Calculated properties

Formula  Symmetry  Functional  Average interband ε₂ between 800 and 2500 nm
Mg2Ag2Au3  C2/m  r²SCAN  48
Ti2BiS  R3m  r²SCAN  34
ZrNi2Ge3  I4/mmm  r²SCAN  28
AlRu4Zr3  R-3m, No. 166  r²SCAN  21
BaLa5Se6  C2/m, No. 12  r²SCAN+rVV10  2.9
Pd14SnTe  P4/mmm, No. 123  r²SCAN  51
Ru4Ti5Zr  P4/mmm, No. 123  r²SCAN  35
Ba2GeIn3  Cm, No. 8  r²SCAN  22
Co2GeSn  P21/c, No. 14  r²SCAN  27
GeNiTm  Pnma, No. 62  r²SCAN  18
GaNb2Pt9  P4/mmm, No. 123  r²SCAN  36
Mo4TaW3  Pmmm, No. 47  r²SCAN  29
C15Dy12Re5  P-62m, No. 189  r²SCAN  13
ErGe3Ni  Cmmm, No. 65  r²SCAN  26
In2Te6Y3  C2/m, No. 12  r²SCAN+rVV10  2.6
Co4Ge6Zn  I-42m, No. 121  r²SCAN  21
CoGa2Ni  P4/mmm, No. 123  r²SCAN  9.8
AlCaGa  P4/nmm, No. 129  r²SCAN  13
AlFe6Hf5  Immm, No. 71  r²SCAN  17
LaRhAsN  P4/nmm  r²SCAN  12
F12KLi4Pd3  Im-3, No. 204  r²SCAN  0.64
GaSiSr2  P21/m, No. 11  r²SCAN  8.2
Ta2Se  C2/m  r²SCAN  42
WGaAl4  P6322  r²SCAN  22